Formula, Symmetry, Case, measured, Functional, Remark, Result
Pt-Au-In compound PtAuIn₄, "R-3m, No. 166", "+2.25% biaxial strain in the (0001) plane, other dimensions held", -, PBE, -, electronic DOS in a window of about ±0.2 eV centered on the Fermi energy 0.371 states/eV per atom; strain energy 10.73 meV/atom; average in-plane stress (σxx + σyy)/2 (tensile > 0) 2.950 GPa
BiRuO₃ (bismuth ruthenium oxide), "R3c, No. 161", +1.2% uniaxial strain along [0001], -, TPSS, -, electronic DOS in a window of about ±0.2 eV centered on the Fermi energy 0.654 states/eV per atom
Zr3V2GaSn3, P63/mcm, -, -, PBE, -, volume per atom 20 Å3/atom
Y3Sc3FeSb2, Amm2, +1% uniaxial strain along [010], -, LAK, -, theoretical E_gap 0.0 eV
PbGeO₄, "Cmmm, No. 65", -, -, r2SCAN, doubtful: it includes the strain energy of another functional's geometry, enthalpy of formation -1.3 eV per atom
WV₆N₇ (tungsten vanadium nitride), "R-3, No. 148", -, -, r2SCAN, -, volume per atom 9 Å3/atom
Ta₂NbSi₆ (tantalum niobium silicide), "C222, No. 21", +1.5% biaxial strain in the (001) plane, -, PBEsol, -, electronic DOS in a window of about ±0.2 eV centered on the Fermi energy 0.356 states/eV per atom; strain energy 8.156 meV/atom; average in-plane stress (σxx + σyy)/2 (tensile > 0) 6.085 GPa
ScSn2NbO6, P4/mmm, -, -, r2SCAN, -, lowest Γ-point phonon frequency excluding acoustic modes (imaginary reported as negative) -242.8 1/cm
Sr3Ru2O7, I4/mmm, -1.5% biaxial strain in the (100) plane, "unstrained Sr3Ru2O7 (I4/mmm): a = 3.88, c = 20.68 Å", PBE, -, length of lattice vector c 20.17 Å; calculated density 6.064 g cm⁻³; mean nearest-neighbour (NN) spacing 2.113 Å; distance from oxygen to the closest atom in its first coordination shell 1.956 Å; maximum first-shell bond length around oxygen 2.003 Å; ε⊥ (normal to the (100) plane) 0.854 %
LuYAl2O6, R32, -, -, r2SCAN, -, lattice parameter a 5.244 Å; length of lattice vector c 12.58 Å; calculated density 6.880 g cm⁻³; mean nearest-neighbour (NN) spacing 1.951 Å; distance from aluminum to the closest atom in its first coordination shell 1.882 Å; maximum first-shell bond length around aluminum 1.889 Å
ordered Mg₀.₂₅Cd₀.₂₅Zn₀.₅S, "P3m1, No. 156", -, -, LDA, -, enthalpy of formation -1.0 eV per atom
CoPt2Al, R3m, -, -, PET-OMat-S (machine-learned potential), -, lowest Γ-point phonon frequency excluding acoustic modes (imaginary reported as negative) 55.56 1/cm
ordered W₀.₈Mo₀.₂N, "P-6m2, No. 187", +1% uniaxial strain along [0001], -, PBEsol, -, average strain perpendicular to the loading direction -0.297 %
D03 Fe₃Ga, -, on the lattice of Fe3Si, -, r2SCAN, without LO-TO splitting, ω_max(Γ) 329 1/cm
W-Nb compound WNb₂, "Fmmm, No. 69", on the lattice of WMo2, -, SevenNet-0 (machine-learned potential), -, lowest Γ-point phonon frequency excluding acoustic modes (imaginary reported as negative) 81.95 1/cm
ordered Sr₀.₅Ba₀.₅NbO₃, "P4/mmm, No. 123", -, -, LDA, -, electronic DOS in a window of about ±0.2 eV centered on the Fermi energy 0.241 states/eV per atom
RuNi₃Si₄ (ruthenium nickel silicide), "Pm, No. 6", -, -, PBEsol, -, volume per atom 12 Å3/atom
ordered Ba₀.₅Sr₀.₅HfO₃, "I4/mmm, No. 139", -, -, LDA, -, theoretical E_gap 3.5 eV
Mn-Hg-Sn compound Mn₂HgSn₂, "Cmce, No. 64", -, -, PBE, -, volume per atom 19 Å3/atom
tetragonal CsAuCl₃ perovskite, "I4/mmm, No. 139", "+2.4% uniaxial strain along [001], other dimensions held", -, PBEsol, doubtful, static dielectric constant 18
Co-Ag compound Co₄Ag, "C2, No. 5", +4.5% shear strain between [100] and [010], -, PBEsol, -, mean nearest-neighbour (NN) spacing 2.392 Å; distance from cobalt to the closest atom in its first coordination shell 2.344 Å; maximum first-shell bond length around cobalt 3.048 Å
Ge3Sn3N8, Cc, -, -, r2SCAN, doubtful, directionally averaged hole effective mass (harmonic mean) 1.597 mₑ
NiAs-type chromium monoantimonide, -, spins alternating (0001) planes, -, SCAN, doubtful: it includes the strain energy of another functional's geometry, energy referenced to the state obtained from a ferromagnetic (FM) initial guess -120.2 meV per Cr atom
TiVP₂ (titanium vanadium phosphide), "Imm2, No. 44", +1.6% biaxial strain in the (010) plane, -, LDA, doubtful: the smearing may have much effect on the result, magnetic moment per atom 0.0 μB/atom